Computed values

Q: What does HISS + transition-state theory with a kT/h prefactor give for a Si dangling bond (backed by two Si and one Ge, a model of the Pb1 centre) near the interface of SiO2 on Si0.75Ge0.25(001) strained to Si (1.0 Å into the Si0.75Ge0.25 from interface 1, total charge 0, reaction: Si-H + HF → Si-F + H2) (remark: one path at one site in one model; the products have a lower arrangement; not checked against measurements)?
A: The log10 of the zero-point-corrected reverse rate per second (at 125 °C) is -8.3 and the log10 of the zero-point-corrected reverse rate per second (at 400 °C) is 0.6.

Task: estimate the LC-ωPBE + transition-state theory with a kT/h prefactor result for near-interface oxygen vacancy in a-HfO2/a-SiO2, structural model 2 (1.2 Å into the amorphous SiO2 from interface 1, total charge 0, reaction: Si-Si + a free H atom → Si• + H-Si, or a bridge of H) (remark: one path at one site in one model; not checked against measurements).
Answer: log10 of the zero-point-corrected reverse rate per second (at 125 °C) 7.0 and log10 of the zero-point-corrected reverse rate per second (at 400 °C) 9.6

Task: estimate the r²SCAN + transition-state theory with a kT/h prefactor result for a near-interface Ge dangling bond backed by three Ge, GeO2 on Ge(001) (1.5 Å into the Ge from interface 2, total charge 0, reaction: Ge-H → bare Ge + H in a nearby bond) (remark: one path at one site in one model; may include a change elsewhere in the stack; more than one step, with one saddle converged; the products have a lower arrangement; not checked against measurements).
Answer: log10 of the zero-point-corrected reverse rate per second (at 125 °C) 6.6 and log10 of the zero-point-corrected reverse rate per second (at 400 °C) 9.4

Q: What does RPBE + transition-state theory with a kT/h prefactor give for regular Hf-O bonding site near the all-amorphous interface of HfO2 on In2O3 (2.0 Å into the amorphous HfO2 from interface 1, total charge 0, reaction: Hf-O + H2 → Hf-H + H-O) (remark: one path at one site in one model; an end point may not be fully relaxed; the path dips below its end; the products have a lower arrangement; not checked against measurements)?
A: The log10 of the zero-point-corrected reverse rate per second (at 125 °C) is 6.6 and the log10 of the zero-point-corrected reverse rate per second (at 400 °C) is 9.4.

Task: estimate the HISS + transition-state theory with a kT/h prefactor result for a Si dangling bond back-bonded to three C atoms near the interface of SiO2 on the polar faces of 4H-SiC (model 3) (0.6 Å into the 4H-SiC from interface 1, the Si face, (0001), of 4H-SiC against SiO2, total charge 0, reaction: Si• + H2 → Si-H + H) (remark: one path at one site in one model; the released atom ends up bonded, not free; the same calculation in HSE06 missed its lab check).
Answer: log10 of the zero-point-corrected reverse rate per second (at 125 °C) -18.0 and log10 of the zero-point-corrected reverse rate per second (at 400 °C) -5.1

Q: What does RPBE + transition-state theory with a kT/h prefactor give for regular Si-O bonding site near the all-amorphous interface of SiO2 on InGaZnO4 (0.1 Å into the amorphous InGaZnO4 from interface 2, total charge 0, reaction: Si-O + H2O → Si-OH + H-O) (remark: one path at one site in one model; the products have a lower arrangement; not checked against measurements)?
A: The log10 of the zero-point-corrected reverse rate per second (at 125 °C) is 4.1 and the log10 of the zero-point-corrected reverse rate per second (at 400 °C) is 8.0.

Q: What does HISS + transition-state theory with a kT/h prefactor give for a Si dangling bond (backed by three Si) near the interface of HfO2/SiO2 on Si(001) (0.6 Å into the Si from interface 4, the lower (001) face of Si against SiO2, total charge 0, reaction: Si• + NH3 → Si-NH2 + H) (remark: one path at one site in one model; the bonds that change differ from those named; the released atom ends up bonded, not free; the products have a lower arrangement; not checked against measurements)?
A: The log10 of the zero-point-corrected reverse rate per second (at 125 °C) is 7.4 and the log10 of the zero-point-corrected reverse rate per second (at 400 °C) is 9.9.

Task: estimate the HISS + transition-state theory with a kT/h prefactor result for AsGaIn≡As• near Al2O3 on As-terminated In0.5Ga0.5As(001) (1.3 Å into the In0.5Ga0.5As from interface 1, the upper As-terminated (001) face of In0.5Ga0.5As against Al2O3, total charge +1, reaction: As-H + H on an anion → bare As + H2) (remark: one path at one site in one model; a lower spin state wasn't relaxed; not checked against measurements).
Answer: log10 of the zero-point-corrected reverse rate per second (at 125 °C) -4.1 and log10 of the zero-point-corrected reverse rate per second (at 400 °C) 3.1

Q: What does r²SCAN + transition-state theory with a kT/h prefactor give for a Si dangling bond (backed by three Si) near the interface of SiO2 on Si(001) (model 3) (0.8 Å into the Si from interface 2, total charge -1, reaction: Si-H + H in a bond of the channel → bare Si + H2) (remark: one path at one site in one model; the bonds that change differ from those named; the products have a lower arrangement; the same calculation in HSE06 missed its lab check)?
A: The log10 of the zero-point-corrected reverse rate per second (at 125 °C) is 8.7 and the log10 of the zero-point-corrected reverse rate per second (at 400 °C) is 10.6.

Q: What does r²SCAN + transition-state theory with a kT/h prefactor give for an O vacancy near the interface of amorphous Al2O3 on amorphous InGaZn4O7 (6.4 Å into the amorphous InGaZn4O7 from interface 1, total charge +1, reaction: H in the O vacancy → the vacancy + H on a nearby anion) (remark: one path at one site in one model; the products have a lower arrangement; not checked against measurements)?
A: The log10 of the zero-point-corrected reverse rate per second (at 125 °C) is 2.2 and the log10 of the zero-point-corrected reverse rate per second (at 400 °C) is 6.8.

Q: What does r²SCAN + transition-state theory with a kT/h prefactor give for a regular Si-Si bond near the SiO2/strained-Si0.5Ge0.5(001) interface (lattice-matched in plane to Si) (1.6 Å into the Si0.5Ge0.5 from interface 1, total charge 0, reaction: Si-Si + H2 → Si-H + H-Si) (remark: one path at one site in one model; not checked against measurements)?
A: The log10 of the zero-point-corrected reverse rate per second (at 125 °C) is -5.5 and the log10 of the zero-point-corrected reverse rate per second (at 400 °C) is 2.3.

Task: estimate the r²SCAN+rVV10 + transition-state theory with a kT/h prefactor result for an Si2N• center near the Si4O5N2/Si(001) interface (4.6 Å into the amorphous Si4O5N2 from interface 2, total charge 0, reaction: N• + H2 → N-H + H) (remark: one path at one site in one model; not checked against measurements).
Answer: log10 of the zero-point-corrected reverse rate per second (at 125 °C) 5.8 and log10 of the zero-point-corrected reverse rate per second (at 400 °C) 8.9

Q: What does r²SCAN+rVV10 + transition-state theory with a kT/h prefactor give for a two-Si-backed N dangling-bond trap near Si3N4 on polar-face Al0.25Ga0.75N (3.3 Å into the amorphous Si3N4 from interface 1, the metal face, (0001), of Al0.25Ga0.75N against Si3N4, total charge 0, reaction: N• + H2 → N-H + H) (remark: one path at one site in one model; not checked against measurements)?
A: The log10 of the zero-point-corrected reverse rate per second (at 125 °C) is 5.1 and the log10 of the zero-point-corrected reverse rate per second (at 400 °C) is 8.6.

Task: estimate the r²SCAN + transition-state theory with a kT/h prefactor result for a Si dangling bond (backed by one Ge, one O and one Si) near the interface of HfO2/SiO2 on Si0.75Ge0.25(001) strained to Si (0.6 Å into the Si0.75Ge0.25 from interface 1, the upper (001) face of Si0.75Ge0.25 against SiO2, total charge 0, reaction: Si-H + NH3 → Si-NH2 + H2) (remark: one path at one site in one model; an end point may not be fully relaxed; the products have a lower arrangement; not checked against measurements).
Answer: log10 of the zero-point-corrected reverse rate per second (at 125 °C) 0.3 and log10 of the zero-point-corrected reverse rate per second (at 400 °C) 5.7